{"formula": "the reaction Ru(Cp)* → Ru* + (Cp)* on Ru(10-11)", "xc": "r2SCAN+rVV10//rev-vdW-DF2", "remark": "the same calculation in rev-vdW-DF2 missed its lab check; the saddle has no imaginary mode on a rigid slab; the barrier may be too low, as DFT didn't follow the whole path; DFT didn't follow the whole path", "activation energy (E_a) relative to the adsorbed reactant state [eV]": 0.74}
{"formula": "amorphous phosphosilicate with a 1:8 phosphorus-to-silicon atom ratio (represented by Si32P4O74)", "case": "one CH4 molecule", "xc": "PBE0-D3(BJ) on r2SCAN+rVV10 geometries", "remark": "not checked against measurements; the glass is a bond-switching model; in some cells the gas only turns or shifts at the saddle, or counted from a lower form of the glass, or one of the path's saddles is unconfirmed, so the barrier may be too low", "gas permeation barrier, taken as the maximum insertion energy along the easiest path through the glass with respect to the free gas (median of 5 supercells) [eV]": 1.28, "median diffusion barrier over 5 cells (highest point on the lowest-barrier path through the glass, relative to the lowest-energy site) [eV]": 1.59}
{"formula": "the reaction PtCl2(CO)2* + H* → PtCl(CO)2* + HCl* on Si-terminated PtSi(011) (axes b < a < c)", "xc": "r2SCAN+rVV10//rev-vdW-DF2", "remark": "the same calculation in rev-vdW-DF2 missed its lab check; a pose with a barely broken bond is lower; further bonds break past the saddle", "energy barrier measured from the isolated adsorbed reactants [eV]": 0.97}
{"formula": "Al-doped Cu(110) (one substitutional dopant, site 1.2 Å below the surface)", "xc": "r2SCAN+rVV10 on rescaled rev-vdW-DF2 geometries", "remark": "the same calculation in rev-vdW-DF2 missed its lab check on pure metals", "reaction energy ΔE for host + Al(s) → Al-substituted host + Cu(s) [eV]": -0.79, "solute segregation energy (zero at the corresponding site 3.7 Å deep, negative where this site is more stable) [eV]": -0.10}
{"formula": "IGZO", "sg": "R3m", "case": "O vacancy, modeled as an ordered structure, defect of charge +2 at the oxygen site surrounded by 1 Ga and 3 Zn atoms", "xc": "HSE06", "remark": "its small supercell probably lowers the symmetry; a lower structure may have been missed; this charge state may not be the stable one", "distance from the vacancy to the nearest Ga atom [Å]": 2.27, "d(vac–Zn) for the 2 Zn atoms closest to the vacancy [Å]": 2.34, "radial distance r from the vacancy centre (3rd nearest Zn atom) [Å]": 2.39, "d(vac–O) for the 3 O atoms closest to the vacancy [Å]": 2.51}
{"formula": "beta-Si3N4", "sg": "P63/m", "case": "Rh on Si's site, net spin 3 μB at charge -2 and 2 μB at charge -3, in a metastable form at charge -3", "xc": "DD-r2SCAN", "remark": "one charge is never the lowest (negative U); such values missed their lab check", "emission FWHM at 0 K for electron capture in charge state -2 [eV]": 0.45, "FWHM at 0 K of the luminescence from hole capture by a centre of charge -3 [eV]": 0.49}
{"formula": "alpha-quartz silicon(IV) oxide", "sg": "P3221", "case": "Al-H pair (Al_Si–H_i), charge -1, spin 1/2, about C1 symmetry, nucleus: Si with 4 O at 1.57 to 1.63 Å, 3.52 Å from the atom with the most spin", "xc": "HSE06", "remark": "this charge is never the stable one", "local spin population from Voronoi analysis [electrons]": 0.003, "N_s↑ − N_s↓ in the atom's PAW sphere [electrons]": 0.001, "integrated p spin density inside the atomic PAW sphere [electrons]": 0.001, "d-projected spin magnetization within the atom's PAW sphere [electrons]": 0.001}
{"formula": "EtSH adsorbed on bare β-Mo2N(001)", "case": "adsorbed without dissociation, 0.69/nm²", "xc": "r2SCAN+rVV10", "remark": "this method missed its lab check; the surface is metastable, as it has a lower form; at best metastable, as a reacted form is lower in r2SCAN+rVV10", "energy of adsorption, negative when adsorption is favorable [eV]": -1.34}
{"formula": "non-crystalline In-Zn oxide of metal composition In:Zn = 1:3", "case": "O atom (bonded to 2 In and 2 Zn; 3.07 Å from the defect) at an O vacancy holding two H (charge +2; as one H on metal and a hydroxyl; the missing O was bonded to 1 In and 3 Zn; nearest metals Zn at 2.0 Å, Zn at 2.3 Å, Zn at 2.4 Å, In at 2.4 Å and Zn at 3.2 Å)", "xc": "HSE06 on r2SCAN geometries", "remark": "such values missed their lab check; a learned potential made the glass; the sign means little, as η is near 1", "C_Q(¹⁷O) [MHz]": 3.70}
{"formula": "freestanding anatase (I41/amd) TiO2 (001) slab with 6 cation layers", "case": "2×2 supercell, 1 H2O adsorbed on each surface per 57 Å² cell", "xc": "r2SCAN+rVV10", "remark": "not checked against measurements; sensitive to the arrangement of H", "absolute vacuum-level difference between the two surfaces [eV]": 0.00, "shift in bulk-based ionization potential from the bare-slab value (averaged over both surfaces) [eV]": -0.13}
{"formula": "zinc-blende boron nitride", "case": "substitutional Fe on the B site (FeB), lowest-energy configuration for each charge state", "xc": "HSE06", "remark": "not checked against measurements", "ε(+1/0) − E_VBM at ΔV/V = -1.5% (hydrostatic) [eV]": 1.622, "ε(+1/0) − E_VBM at ΔV/V = +1.5% (hydrostatic) [eV]": 1.419, "CTL (+1/0) referenced to the valence band edge, -2% in-plane biaxial strain on (001) [eV]": 1.615, "CTL (+1/0) referenced to the valence band edge, +2% in-plane biaxial strain on (001) [eV]": 1.118, "Fermi level above E_V at which the stable charge state changes between +1 and 0, at -1% strain under uniaxial stress along [110] [eV]": 1.517, "Fermi level above E_V at which the stable charge state changes between +1 and 0, at +1% strain under uniaxial stress along [110] [eV]": 1.417}
{"formula": "ferroelectric lithium metaniobate", "sg": "R3c", "case": "interstitial W atom (W_i)", "xc": "DD-RSH-CAM", "remark": "a lower state may be missing; spin-orbit coupling matters here, and is left out; less sure for a partly filled d or f shell; an unsure finite-size correction; the guest may have taken a host atom's site; this method missed its lab check", "(+6/+5) defect level above the top of the valence band [eV]": 3.89, "(+6/+5) defect level below the bottom of the conduction band [eV]": 2.40}
{"formula": "Ti5Si3", "sg": "P63/mcm", "case": "(10-10) surface, outer planes as cut: Ti2/Ti2/Si2/Si2 at depths of 0.0/0.5/0.9/2.3 Å", "xc": "rev-vdW-DF2", "remark": "not checked against measurements", "surface energy γ (at mid-range chemical potentials) [J m-2]": 2.61, "surface energy γ (Si-poor limit) [J m-2]": 2.52, "surface energy γ (Si-rich limit) [J m-2]": 2.70}
{"formula": "appearance of H⁺ from gaseous SiH2(C2H4) under electron impact (co-products: SiH(C2H4) + 2 e⁻)", "xc": "r2SCAN-D4//ωB97X-D3(BJ)", "remark": "not checked against measurements", "0 K thermochemical limit for the reaction [eV]": 17.33}
{"formula": "Al3Os2", "sg": "I4/mmm", "case": "Os_Al-V_Al pair", "xc": "PBEsol + transition-state theory with r2SCAN vibrations", "remark": "the same calculation in r2SCAN missed its lab check on diffusion in compounds; its lowest form is Os vacancy plus 2 × Os on Al's site; uses lower magnetic states in which it wasn't relaxed", "log10 of the basal-plane defect diffusion coefficient in cm²/s at 300 °C": -16.0}
{"formula": "Si-Si bond-breaking attack of OH⁻(aq) on the Si(OH)3-SiH2OH cluster model of silicon", "case": "explicit solvation by 3 further H2O, 1 mol dm⁻³ etchant, by an associative mechanism", "xc": "ωB97M-V/C-PCM//B3LYP-D4", "remark": "this method missed its lab check", "Gibbs free energy barrier at 25 °C (largest rise from the reactants or any preceding minimum) [kJ mol⁻¹]": 42.5, "log10 k (Eyring, per bond, k in s⁻¹, 25 °C, 1 M etchant)": 5.3}
{"formula": "Li-In codoped zincblende ZnO with 4.17% and 4.17% of the cations replaced, respectively", "case": "fully relaxed, single Zn44Li2In2O48 SQS", "xc": "r2SCAN+rVV10", "ECN of O": 4.0, "d_mean(O), bond length [Å]": 1.970}
{"formula": "hydroxylated monoclinic ZrO2(-111), with 4.5 bridging OH per nm²", "case": "reaction RuCpEt(CO)2 → Ru(C5H5)Et(CO)* + CO (RuCpEt(CO)2 = dicarbonyl(cyclopentadienyl)(ethyl)ruthenium), 1.33 nm² cell, gas at 10 Pa", "xc": "transition-state theory on rev-vdW-DF2//r2SCAN+rVV10", "remark": "this method missed its lab check on sticking probabilities; with estimated vibrations", "common logarithm of the net per-site reaction rate in s⁻¹ at 150 °C, competition from other reactions ignored": -15.8, "common logarithm of the net per-site reaction rate in s⁻¹ at 250 °C, competition from other reactions ignored": -13.0, "common logarithm of the net per-site reaction rate in s⁻¹ at 350 °C, competition from other reactions ignored": -11.1, "common logarithm of the net per-site reaction rate in s⁻¹ at 450 °C, competition from other reactions ignored": -9.7}
{"formula": "electron-impact ion-pair formation from gas-phase YCl3(OH2) giving YCl2(OH2)⁺ and Cl⁻", "xc": "r2SCAN-D4//ωB97X-D3(BJ)", "remark": "not checked against measurements", "0 K thermochemical limit for the reaction [eV]": 7.66}
{"formula": "amorphous InGaZnO_x (In/Ga/Zn molar ratio 2/1/3)", "case": "In atom (bonded to 5 O; 3.60 Å from the defect) at an O vacancy holding one H (charge +1; as H on metal; the missing O was bonded to 2 In and 1 Zn; nearest metals Zn at 1.8 Å, In at 2.0 Å, In at 2.3 Å, In at 3.3 Å and Zn at 3.5 Å)", "xc": "LAK on r2SCAN geometries", "remark": "such values missed their lab check, which had only other elements; a learned potential made the glass", "¹¹⁵In quadrupole coupling C_Q (eQV_zz/h) [MHz]": -134}
{"formula": "Y-doped polar orthorhombic HfO2 (Pca2₁) with Y on 6.25% of cation sites and charge-compensating vacancies on 1.56% of O sites", "case": "(001) thin film under -3% epitaxial strain, equal biaxial, one Hf30Y2O63 SQS supercell, single-domain, Cartesian 1 along the longest lattice vector of the polar cell, 3 along +P with fluorite as the zero of polarization", "xc": "r2SCAN", "remark": "not checked against measurements", "piezoelectric stress constant e31 [C/m²]": -0.54, "piezoelectric stress constant e32 [C/m²]": -1.52, "piezoelectric stress constant e15 [C/m²]": 0.06, "piezoelectric stress constant e24 [C/m²]": 0.81}
{"formula": "silicon oxycarbide (amorphous, 9 at% C, 0 at% H, model formula Si42C10O64)", "case": "one Xe atom, one amorphous cell, at its Si10C1O9 ring bottleneck, nearest atom 2 Å from the center in the gas-free matrix, minimum penetrant–matrix distance Xe–O 2.75 Å", "xc": "r2SCAN+rVV10", "remark": "not checked against measurements; the glass is a bond-switching model", "permeation barrier (highest point on the lowest-barrier path through the glass, relative to the free gas) [eV]": 2.05, "activation energy for diffusion, from the most stable site to the top of the easiest path through the glass [eV]": 2.47, "ZPE correction to the permeation barrier [eV]": 0.01}
{"formula": "AlZr2", "sg": "I4/mcm", "case": "no grain boundaries, completely diffuse surface scattering, orientation average", "xc": "PBEsol + a Boltzmann size-effect model", "remark": "not checked against measurements; its bulk resistivity comes from a calculation that missed its lab check", "resistivity of a 5 nm wide square wire at 295 K [uOhm cm]": 77.3, "resistivity of a 10 nm wide square wire at 295 K [uOhm cm]": 64.2, "resistivity of a 20 nm wide square wire at 295 K [uOhm cm]": 58.0, "resistivity of a 50 nm wide square wire at 295 K [uOhm cm]": 54.5}
{"formula": "otherwise H-covered Si(001)-2×1, with its top layer of Ge", "case": "reaction Cl* + H* → HCl(g) (recombinative desorption) at the two atoms of one dimer (Ge-Cl and Ge-H), 2.36 nm² cell", "xc": "HSE06-D3(BJ)//r2SCAN+rVV10", "remark": "not checked against measurements", "energy change of reaction, final state = separated products [eV]": 2.18, "energy of reaction to the adsorbed products (desorption not included) [eV]": 1.83, "E_des (product) [eV]": 0.36}
{"formula": "gas-phase dissociative electron attachment e⁻ + GeCl3(SMe) → GeCl2(SMe)⁻ + Cl", "xc": "B2GP-PLYP-D3(BJ)//ωB97X-D3(BJ)", "remark": "not checked against measurements", "0 K thermochemical limit for the reaction [eV]": 0.45}
{"formula": "gaseous WO2(NEtMe)2", "case": "name: bis(ethylmethylamido)dioxotungsten", "xc": "ωB97M-V//ωB97X-D3(BJ)", "E(cation//cation) − E(cation//neutral) [eV]": -0.24}
{"formula": "m-hafnium(IV) oxide", "case": "La-H pair (La_Hf–H_i), charge -1, spin 1/2, about C1 symmetry, nucleus: Hf with 7 O at 2.05 to 2.26 Å, 3.46 Å from the atom with the most spin", "xc": "r2SCAN on HSE06 geometries", "remark": "this charge is never the stable one", "local spin population from Voronoi analysis [electrons]": 0.019}
{"formula": "the reaction SiH3OH* → SiH3* + OH* on Si-terminated Mo3Si(110)", "xc": "harmonic transition-state theory on optB88-vdW//rev-vdW-DF2", "remark": "the same calculation in rev-vdW-DF2 missed its lab check on barriers", "log10 k_fwd (s⁻¹) at 200 °C": 9.1, "log10 k_fwd (s⁻¹) at 300 °C": 9.7, "log10 k_fwd (s⁻¹) at 400 °C": 10.2, "log10 of the reverse rate constant in s⁻¹ at 300 °C, per site at unit coverages": 11.1, "log10 of the fraction of gas-phase collisions with the surface that lead to reaction at 300 °C": 0.0}
{"formula": "dissociation of [Ge(C3H2O4)(OH)3(H2O)]⁻ into [Ge(C3H2O4)(OH)4]²⁻ and H⁺ in water", "case": "ligand, in any protonation state: malonate", "xc": "ωB97M-V/SMD//B3LYP-D4 with 12 explicit outer waters plus a DLPNO-CCSD(T) correction found without them", "remark": "the same calculation in ωB97M-V/SMD missed its lab check; the method's mean absolute error on like measurements is 1.9 log units; a species often fell apart among outer waters", "ionisation constant pKa at 25 °C": 4.1}
{"formula": "InAl7N8", "sg": "Cm", "case": "P on N's site, an ordered alloy, on the 2a site with 4 Al neighbours at a mean 1.94 Å", "xc": "DD-RSH-CAM", "(+2/+1) defect level above the top of the valence band [eV]": 1.00, "(+2/+1) defect level below the bottom of the conduction band [eV]": 4.23, "(+1/0) defect level above the top of the valence band [eV]": 1.30, "(+1/0) defect level below the bottom of the conduction band [eV]": 3.93}
{"formula": "the gas-phase dissociative electron attachment e⁻ + LaBr2(NH2) → LaBr(NH2)⁻ + Br", "xc": "ωB97M-V//ωB97X-D3(BJ)", "remark": "not checked against measurements", "0 K thermochemical limit for the reaction [eV]": 3.79}
{"formula": "Si3Ge (P-4m2) with Ga on 12.5% of the Ge sites (1.5×10²¹ cm⁻³)", "case": "ordered alloy, periodic array of neutral dopants, at the undoped r2SCAN lattice, no spin-orbit coupling", "xc": "LAK on r2SCAN geometries", "remark": "the same calculation in HSE06 missed its lab check", "optical hole mass with E_F shifted rigidly in the undoped host bands to give the same hole count [m0]": 0.389, "unscreened plasma energy of the undoped host in the rigid-band approximation at the same hole concentration [eV]": 2.31}